Simulation summary

formula, symmetry, system, theory, remark, result
wurtzite-type Zn0.67Mg0.33O containing 2.08 at.% substitutional sulfur on an anion basis, -, "unstressed, one Zn32Mg16O47S SQS, uniform polarity inversion across the flat-layer hexagonal state", r2SCAN+rVV10, this method missed its lab check; real films switch at far lower fields, "Ec,int from the path's maximum slope, forward direction 12.4 MV/cm; ideal coercive field from the steepest point of the switching energy profile, backward 11.4 MV/cm"
OH⁻-mediated Si–N bond breaking in the SiF3-NHSiH3 cluster model of silicon nitride in water, -, "explicit solvation by 6 further H2O, 1 mol dm⁻³ etchant, by an associative mechanism", PBE0-D3(BJ)/SMD//B3LYP-D4, this method missed its lab check; the change with temperature is unreliable; ωB97M-V's Si-N barriers are far below those from measured etch rates, lg(k/s⁻¹) per bond from Eyring theory at 80 °C and c(etchant) = 1 mol/L 4.1
gas-phase dissociative ionization e⁻ + RhCp(vtms)(CO) → Rh(vtms)(CO) + Cp⁺ + 2 e⁻, -, vtms: vinyltrimethylsilane, PBE0-D3(BJ)//ωB97X-D3(BJ), not checked against measurements, minimum energy thermochemically required for the reaction at 0 K 11.69 eV
clean rhodium (111) surface, -, "ordered monolayer of the amine C8H19N (R-NH2 → RNH2*, R = octyl), coverage 4.02 molecules nm⁻², 1 per surface cell", optB88-vdW on rev-vdW-DF2 geometries, this kind of calculation missed its lab check; such changes were mostly too negative; noisy by about 0.05 eV, work function shift relative to the uncoated surface -2.88 eV
single manganese adatom on titanium (0001) subjected to 1.5% in-plane biaxial compression, -, -, transition-state theory on PBEsol, "not checked against measurements; the adatom is metastable, as it's lower once it enters or rearranges the surface; a lower route may have been missed; the program warned about an electronic state; functionals disagree on its spin; only a scale, as the barrier is under 3 kT", adatom hop rate per path along the easy diffusion direction at 250 °C 3.2e+11 s⁻¹; adatom hop rate per path along the easy diffusion direction at 400 °C 5.9e+11 s⁻¹
5-layer stack of H-MoTe2 in AbA BcB CaC AbA CaC stacking, -, "bottom-up stacking notation, uppercase anions", optB86b-vdW, not checked against measurements, "absolute VBM position (referenced to the vacuum above) -4.939 eV; EC − E_vac,top -4.141 eV"
hafnon (hafnium orthosilicate), -, Pd_Si defect, DFT-r2SCAN, the spin is unsure, "no. of unpaired electrons for defect charge -4 0.0; m_loc(Pd), q = +1, PAW-sphere projection 0.38 μB; m_loc(Pd), q = -1, PAW-sphere projection 0.56 μB; m_loc(Pd), q = -3, PAW-sphere projection 0.68 μB"
cuprite dicopper oxide, -, "H_i defect, spin-polarized, total moment 0 μB at charge state +1 and 1 μB at charge state 0, not the lowest-energy structure but a metastable one at charge state 0", DD-r2SCAN, one vibration describes it poorly; such values missed their lab check, "S (q = +1, from the q = 0 geometry) 39; ħω_eff, charge state q = +1, along the +1/0 configuration coordinate 15 meV; ħω_eff, charge state q = 0, along the +1/0 configuration coordinate 12 meV; PL FWHM (0 K, hole capture, initial charge 0) 0.14 eV"
cubic iridium (Ir), Fm-3m, "random substitution of iridium by copper, 5.8 defects per 100 lattice sites", DFT-PBEsol, -, "rms displacement u_rms of atoms from their lattice sites 0.02 angstrom; largest principal strain against the perfect crystal at equal volume, in any cell, uncertain by up to 2 points 0.0 %"
tetragonal Ti2CN, I41/amd, "Hf diffusion via vacancies, alloy with ordered site occupancy, diffusing atom at a Ti lattice site, forming a pair with a missing Ti atom", DFT-r2SCAN, not checked against measurements; activation energies built on it missed their lab check, "activation energy for migration in the [100] direction 4.67 eV; Em (3D), upper bound 5.28 eV; peak energy of the highest impurity–vacancy exchange step, measured from the most strongly bound impurity–vacancy pair 4.45 eV"
clean niobium (110) surface, -, "ordered monolayer of the amine C4H11N (R-NH2 → RNH2*, R = butyl), coverage 3.72 molecules nm⁻², 2 per surface cell", BEEF-vdW on rev-vdW-DF2 geometries, this kind of calculation missed its lab check; such changes were mostly too negative, work function shift relative to the uncoated surface -2.30 eV
amorphous InGaZnO4 (cooled at 3 K/ps), -, "O atom (bonded to 1 Ga and 2 Zn; 2.74 Å from the defect) at an O vacancy with one H 4.4 Å away (charge +1; as H on metal; the missing O was bonded to 2 Ga and 1 Zn; the metals nearest to the vacant site are Ga at 1.8 Å, Ga at 2.0 Å, Zn at 2.7 Å, Zn at 2.9 Å and Zn at 3.2 Å)", HSE06 on r2SCAN geometries, such values missed their lab check; a learned potential made the glass, ¹⁷O quadrupolar coupling constant C_Q 5.52 MHz